We ran r²SCAN+rVV10 on initially bare MgO(100), after adsorbing 17.0 HF per nm² (1.41 nm² cell) (remark: a rebuilt layer, which a real surface needn't reach; from a provisional projection) and found that its mean F-Mg ICOHP (added F bonded to 3 Mg) is -1.22 eV and its mean F-Mg bond order ICOBI (added F bonded to 3 Mg) is 0.10.